DFT results

Hg2CdTe2Se (Imm2) by r2SCAN+rVV10 -> shear modulus 13 GPa, Young's modulus 36 GPa